- amorphous ternary oxide containing indium and zinc in a mole ratio of 1 to 2, In atom (with a share of the trapped electrons; neighbours O at 2.06, 2.18 and 2.23 Å; nearest metal Zn at 2.64 Å; 1.6 Å from the defect) at an O vacancy with one H 4.2 Å away (charge -1; as H on metal; the missing O was bonded to 2 In and 2 Zn; the metals nearest to the vacant site are In at 1.6 Å, Zn at 2.0 Å, Zn at 2.5 Å, In at 3.1 Å and Zn at 3.3 Å): r2SCAN meta-GGA (remark: such values missed their lab check, which had only other elements; a learned potential made the glass; it may ionize in a larger cell; metals trap two of the electrons, and in HSE06 such forms are almost never as stable as charge +1) quadrupole coupling constant C_Q of ¹¹⁵In 343 MHz, η (EFG) 0.66
- a-In–Ga–Zn–O with cation ratio In:Ga:Zn = 3:1:2, In atom (bonded to 6 O; 3.82 Å from the defect) at an O vacancy (charge 0; the missing O was bonded to 1 In and 2 Zn; nearest metals Zn at 1.7 Å, Zn at 1.8 Å, In at 1.8 Å, In at 3.2 Å and Ga at 3.5 Å): r2SCAN meta-GGA (remark: such values missed their lab check, which had only other elements; a learned potential made the glass) quadrupole coupling constant C_Q of ¹¹⁵In -248 MHz, η (EFG) 0.42
- amorphous ternary oxide containing indium and gallium in a mole ratio of 3 to 1, In atom (bonded to 5 O; 3.55 Å from the defect) at interstitial H (charge -1; as a hydroxyl; nearest metals In at 2.5 Å, In at 2.6 Å, In at 2.8 Å, In at 3.0 Å and In at 3.3 Å): r2SCAN meta-GGA (remark: such values missed their lab check, which had only other elements; a learned potential made the glass; it may ionize in a larger cell; metals trap two of the electrons, and in HSE06 such forms are almost never as stable as charge +1) quadrupole coupling constant C_Q of ¹¹⁵In -254 MHz, η (EFG) 0.76
- amorphous In-Ga oxide (In:Ga = 1:1), In atom (bonded to 5 O; 3.10 Å from the defect) at an O vacancy with one H 2.6 Å away (charge -1; as H on metal; the missing O was bonded to 2 In and 1 Ga; the metals nearest to the vacant site are Ga at 1.6 Å, In at 1.9 Å, In at 2.0 Å, Ga at 3.6 Å and In at 3.7 Å): r2SCAN meta-GGA (remark: such values missed their lab check, which had only other elements; a learned potential made the glass; metals trap two of the electrons, and in HSE06 such forms are almost never as stable as charge +1) quadrupole coupling constant C_Q of ¹¹⁵In -211 MHz, η (EFG) 0.43
- a-In–Ga–Zn–O with cation ratio In:Ga:Zn = 4:1:1, In atom (bonded to 5 O; to 6 O without the defect; 2.38 Å from the defect) at an O vacancy (charge 0; the missing O was bonded to 2 In, 1 Ga and 1 Zn; nearest metals Zn at 1.7 Å, Ga at 1.7 Å, In at 2.4 Å, In at 2.4 Å and Ga at 3.3 Å): HSE06 on r2SCAN geometries (remark: such values missed their lab check, which had only other elements; a learned potential made the glass; the sign means little, as η is near 1) quadrupole coupling constant C_Q of ¹¹⁵In -151 MHz
- a-In–Ga–Zn–O with cation ratio In:Ga:Zn = 1:3:2, In atom (bonded to 4 O and 1 H; to 5 O without the defect; 1.95 Å from the defect) at an O vacancy holding one H (charge +1; as H on metal; the missing O was bonded to 2 In and 1 Ga; nearest metals In at 1.9 Å, In at 2.1 Å, Ga at 2.8 Å, Zn at 3.3 Å and Ga at 3.4 Å): HSE06 on r2SCAN geometries (remark: such values missed their lab check, which had only other elements; a learned potential made the glass) quadrupole coupling constant C_Q of ¹¹⁵In 323 MHz
- amorphous In-Zn oxide (In:Zn = 2:1), In atom (bonded to 6 O; 3.29 Å from the defect) at interstitial H (charge -1; as H on metal; nearest metals Zn at 1.7 Å, In at 2.0 Å, Zn at 2.5 Å, In at 3.1 Å and In at 3.3 Å): HSE06 on r2SCAN geometries (remark: such values missed their lab check, which had only other elements; a learned potential made the glass; usually not the lowest form at this charge; includes a lasting rearrangement of the glass) quadrupole coupling constant C_Q of ¹¹⁵In -348 MHz
- a-In–Ga–Zn–O with cation ratio In:Ga:Zn = 1:4:1, In atom (bonded to 5 O; to 4 O without the defect; 3.85 Å from the defect) at interstitial H (charge -1; as a hydroxyl; nearest metals Ga at 2.4 Å, Ga at 2.5 Å, In at 2.5 Å, Ga at 3.3 Å and Ga at 3.5 Å): r2SCAN meta-GGA (remark: such values missed their lab check, which had only other elements; a learned potential made the glass; the structure isn't a minimum in HSE06; metals trap two of the electrons, and in HSE06 such forms are almost never as stable as charge +1; includes a lasting rearrangement of the glass) quadrupole coupling constant C_Q of ¹¹⁵In -254 MHz, η (EFG) 0.25
- amorphous ternary oxide containing indium and zinc in a mole ratio of 5 to 1, In atom (bonded to 5 O at 2.04 to 2.41 Å), non-defective cell, melt-quench realization 7: HSE06 on r2SCAN geometries (remark: such values missed their lab check, which had only other elements; a learned potential made the glass) quadrupole coupling constant C_Q of ¹¹⁵In 162 MHz
- amorphous ternary oxide containing indium and zinc in a mole ratio of 1 to 1, In atom (bonded to 5 O and 1 H; to 6 O without the defect; 2.01 Å from the defect) at an O vacancy holding two H (charge +2; as one H on metal and a hydroxyl; the missing O was bonded to 2 In and 2 Zn; nearest metals Zn at 1.9 Å, In at 2.1 Å, Zn at 2.6 Å, In at 3.0 Å and In at 3.6 Å): HSE06 on r2SCAN geometries (remark: such values missed their lab check, which had only other elements; a learned potential made the glass) quadrupole coupling constant C_Q of ¹¹⁵In -160 MHz
- In<sub>2</sub>O<sub>3</sub> in the amorphous phase, In atom (bonded to 5 O; 3.72 Å from the defect) at interstitial H (charge +1; as a hydroxyl; nearest metals In at 2.5 Å, In at 2.6 Å, In at 2.7 Å, In at 2.8 Å and In at 2.9 Å): LAK on r2SCAN geometries (remark: such values missed their lab check, which had only other elements; a learned potential made the glass) quadrupole coupling constant C_Q of ¹¹⁵In 219 MHz
- amorphous In-Zn oxide (In:Zn = 1:5), In atom (bonded to 6 O at 2.17 to 2.29 Å), defect-free, quenched sample 4: HSE06 on r2SCAN geometries (remark: such values missed their lab check, which had only other elements; a learned potential made the glass) quadrupole coupling constant C_Q of ¹¹⁵In 123 MHz